Simulation summary

Co1 Ni1 Pt2 (space group P$\bar{6}$m2) was studied in AM05, where its electronic DOS in a window of about ±0.2 eV centered on the Fermi energy equals 1.318 states/eV per atom, its spin polarization P close to the Fermi level equals -70.15 % and its largest on-site spin moment equals 1.939 μB.

Cu5 In2 (space group Cccm) was studied in PET-OMat-S (machine-learned potential), where its E$_{f}$ equals 0.00 eV/atom.

Within HSE, Cu7 Si2 (space group P$\bar{3}$m1) (pressure: 3 GPa) is found to have a computed bandgap energy of 0.00 eV.

Within LC-ωPBE, B1 Cu1 Hg1 Se4 Zn1 (space group I$\bar{4}$) (ε_[100] = +1%, uniaxial) is found to have a computed min. direct gap of 5.766 eV.

Within r²SCAN, Au4 Ca5 Mg1 (space group P4/mmm) (ε_[001] = -2.4%, uniaxial) is found to have an average transverse strain of 0.730 %.

Within GGA-PBEsol, Cr1 N4 Ta4 W3 (space group I4mm) (+1.5% equibiaxial strain in (001)) is found to have an electronic DOS in a window of about ±0.4 eV centered on the Fermi energy of 0.316 states/eV per atom, an energy relative to the unstrained structure of 11.45 meV atom⁻¹ and an average in-plane stress (σ$_{xx}$ + σ$_{yy}$)/2 (tensile > 0) of 10.07 GPa.

BiP (space group C2/m) (at 0.5 GPa) was studied in GGA-PBEsol, where its electronic DOS in a window of about ±0.2 eV centered on the Fermi energy equals 0.322 states/eV per atom.

Cd4 Mg1 S4 Te1 (space group R3m) was studied in r²SCAN, where its average volume per atom equals 26.6 Å³/atom.

Sc2 Se1 Te2 (space group Immm) was studied in MS-PBEl, where its E$_{f}$ equals -1.41 eV/atom.

Within HSEsol, Co5Ni (space group Cmmm) (+0.8% uniaxial strain along [100]) is found to have a net magnetic moment μ of 1.72 μB per atom.

Within r²SCAN, MnFe8Pd2Ni (space group Pmm2) (+2.4% uniaxial strain along [001], other dimensions held) is found to have an electronic DOS in a window of about ±0.4 eV centered on the Fermi energy of 0.746 states/eV per atom, a spin polarization P close to the Fermi level of -59.46 % and a largest on-site spin moment of 3.252 μB.

Within HSE, Bi2 Pb7 (space group P$\bar{3}$1m) (-2.4% equibiaxial strain in (0001)) (remark: doubtful: the k-mesh, or the interpolation on it, may be too coarse) is found to have an electronic DOS in a window of about ±0.2 eV centered on the Fermi energy of 0.587 states/eV per atom, an energy relative to the unstrained structure of 9.505 meV atom⁻¹ and an average in-plane stress (σ$_{xx}$ + σ$_{yy}$)/2 (tensile > 0) of -1.881 GPa.

Al2 Cu1 Ti2 (space group I4mm) (+2% equibiaxial strain in (001)) was studied in r²SCAN, where its out-of-plane strain normal to (001) equals -1.995 %.

C3 N3 V2 W4 (space group P3m1) was studied in r²SCAN, where its bulk elastic modulus equals 368 GPa.

O6 P2 Ra1 (space group P$\bar{3}$1m) was studied in r²SCAN, where its computed bandgap energy equals 4.86 eV.

Cs1 Te4 Tl1 Y2 (space group P$\bar{6}$m2) was studied in WC, where its electron effective mass m* equals 0.48 m0.

Within HSE06+D3(BJ), Pt2 Se3 Te3 Ti1 (space group P31m) (-1.2% equibiaxial strain in (0001)) is found to have a computed min. direct gap of 0.711 eV.

Cl1 Cs6 F3 H2 (space group Cm) was studied in HSE, where its bulk elastic modulus equals 14 GPa.

Mn2Cu3Al (space group P4mm) was studied in r²SCAN, where its net magnetic moment μ equals 1.25 μB per atom.

Within r²SCAN, Ga6 In1 P4 Sb3 (space group Cm) is found to have an average volume per atom of 24.4 Å³/atom.

wurtzite aluminium phosphide (-1.5% equibiaxial strain in (0001)) was studied in GLLB-SC, where its orientationally averaged effective hole mass (harmonic average) equals 0.491 m0.

Ca1 Ge1 Mg1 (space group P$\bar{6}$2m) was studied in PET-OMat-S (machine-learned potential), where its lowest zone-center optical phonon frequency (negative if imaginary) equals 109.6 cm-1.

Fe1 Sn4 (space group P4/mcc) (+0.5% equibiaxial strain in (001)) was studied in r²SCAN (remark: doubtful), where its average volume per atom equals 22.9 Å³/atom.

Within r2SCAN+D3(BJ), C2 Cl1 N1 O1 (space group P$\bar{1}$) (pressure: 1.5 GPa) is found to have an electron effective mass m* of 2.68 m0.